PBE+D3 gives a sheet of BiSbSe2Te an electron affinity of 4.66 eV.
revTPSS gives a (110) slab of CsKSe (cesium potassium selenide) [No. 216] (11.3 Å film) an electron affinity of 1.26 eV.
PBEsol predicts that a (100) slab of Ga$_4$AlAs$_5$ (gallium aluminum arsenide) [No. 82] (18.0 Å film) has an electron affinity of 4.04 eV.
PBEsol gives a (100) slab of In$_2$GaAs$_3$ (indium gallium arsenide) [No. 119] (4.2 Å film) an electron affinity of 3.94 eV.
r2SCAN gives a (100) slab of NaZnSb (sodium zinc antimonide) [No. 129] (4.4 Å film) an electron affinity of 2.71 eV.
PBEsol predicts that a (11$\bar{2}$0) slab of MgCdTe$_2$ (magnesium cadmium telluride) [No. 160] (6.9 Å film) has an electron affinity of 3.60 eV.
SCAN gives rock salt YN (110) [No. 225] (8.7 Å film) an electron affinity of 2.49 eV.
LDA gives the (10-10) surface of MgSn2Br6 [P-31m] (6.1 Å film) an electron affinity of 3.96 eV.
PBEsol gives Al$_2$PSb (11$\bar{2}$0) [No. 156] (6.1 Å film) an electron affinity of 4.64 eV.
PBE predicts that the (11-20) surface of MgZnSe2 [R3m] (4.1 Å film) has an electron affinity of 3.39 eV.
PBEsol predicts that the (010) surface of In2Ga2AlP5 [Imm2] (6.0 Å film) has an electron affinity of 5.02 eV.
revPBE predicts that Ga$_2$PAs (11$\bar{2}$0) [No. 156] (3.9 Å film) has an electron affinity of 3.47 eV.
PBEsol gives a (0001) film of Si3N4 (about 7 Å thick, with Sb for the outermost N) an electron affinity of 3.55 eV.
LDA predicts that a (11$\bar{2}$0) slab of AlVC$_2$ (aluminum vanadium carbide) [No. 160] (8.1 Å film) has an electron affinity of 4.18 eV.
HSE06@PBE predicts that the (11-20) surface of SiGe [P3m1] (5.9 Å film, hydrogen-capped) has an electron affinity of 3.03 eV.
LDA gives a (0001) slab of KMo$_3$S$_3$ (potassium molybdenum sulfide) [No. 176] (8.8 Å film) an electron affinity of 4.50 eV.
PBE0 gives In$_2$CS (11$\bar{2}$0) [No. 160] (5.8 Å film) an electron affinity of 3.81 eV.
PBE predicts that Zn$_2$SeTe (11$\bar{2}$0) [No. 156] (8.4 Å film) has an electron affinity of 3.70 eV.
AM05 gives an isolated sheet of MoSe$_2$ (molybdenum selenide) an electron affinity of 3.84 eV.
revPBE predicts that the (110) surface of Ge [Ia-3] (7.4 Å film, hydrogen-capped) has an electron affinity of 4.01 eV.
PBEsol gives a (010) slab of InAl$_3$N$_4$ (indium aluminum nitride) [No. 8] (4.8 Å film) an electron affinity of 4.14 eV.
HSE06 gives rutile TiO$_2$ (001) [No. 136] (7.4 Å film) an electron affinity of 3.56 eV. In the lab, TiO2 (rutile, P42/mnm) shows an electron affinity of 3.9 eV (approximate).
HSE06@PBE predicts that t-HfO$_2$ (100) (5.3 Å film) has an electron affinity of 1.59 eV. In the lab, HfO2 (phase not stated) shows an electron affinity of 2.7 eV.
PBEsol predicts that Si$_2$GeSn (11$\bar{2}$0) [No. 156] (6.1 Å film, hydrogen-capped) has an electron affinity of 3.09 eV.